## 4H-SiC(11-20) surface covered with nitrided SiO₂, C on Si's site (charge 0; 3.7 Å into the 4H-SiC from the interface; nearest its centre are C at 0.0 Å, C at 1.7 Å and C at 1.7 Å) in a stack
PBEsol on HSE06 geometries results
remark: atoms' shifts narrowly missed their lab check; one small model of the interface
average initial-state C 1s BE shift due to the defect for the 2 atoms in the lower-valued of 2 groups 1.7 Å from its center: 0.68 eV
change in C 1s binding energy on introducing the defect (initial-state model, 2-atom average for the higher-valued of 2 kinds of site 1.7 Å from the defect centre): 0.73 eV
average initial-state Si 2p BE shift due to the defect for the 7 atoms in the lower-valued of 2 groups 3.0 Å from its center: -0.01 eV
change in Si 2p binding energy on introducing the defect (initial-state model, 4-atom average for the higher-valued of 2 kinds of site 3.0 Å from the defect centre): 0.02 eV
defect-induced Si 2p BE shift in the initial-state approximation (one atom, 3.1 Å from the defect center): 0.02 eV